First-principles data

undercoordinated As atom with a dangling bond and back bonds to two Ga and one In near the interface between Al₂O₃ and (110) In₀.₅Ga₀.₅As, 1.1 Å into the In0.5Ga0.5As from interface 2, the lower (110) face of In0.5Ga0.5As against Al2O3, total charge 0, reaction: As-H → bare As + H in a nearby bond
functional: RPBE + transition-state theory with a kT/h prefactor
remark: one path at one site in one model; the products have a lower arrangement; not checked against measurements
log10 of the zero-point-corrected reverse rate per second (at 125 °C): 10.5
log10 of the zero-point-corrected reverse rate per second (at 400 °C): 11.7